DFT results

At the r2SCAN+rVV10 level, SnCl4 adsorbed on SiOCH, modeled as methylated amorphous SiO$_2$ with 2.8 Si-CH$_3$ and 1.4 OH per nm² (1.45 nm² supercell) (remark: one patch of a glass that a learned potential made; the slab may have a lower form) shows a Δμ per cell on adsorption (positive for positive end outward) of -0.33 e Å, a ZPE correction to E$_{ads}$ of 0.03 eV and a harmonic entropy change of adsorption, ΔS$_{ads}$(250 °C, 1 bar) of -170 J/(mol K).